{"formula": "VCdI4", "case": "neutral cadmium vacancy (Vac_{Cd}) in a sheet, supercell size: 36 atoms", "xc": "DFT (r2SCAN)", "work function φ [eV]": 5.61}
{"formula": "Sr3Ag2Zn2P4", "sg": "P-3m1", "case": "antimony substitutional on phosphorus (Sb_{P}) (3-fold site), substitution level 1/12", "xc": "DFT (r2SCAN)", "a-axis lattice constant [Å]": 4.335, "unit-cell parameter c [Å]": 15.44, "average distance from the dopant site to its 3 nearest neighbors [Å]": 2.657, "ΔV_atom/V_atom [%]": 2.532}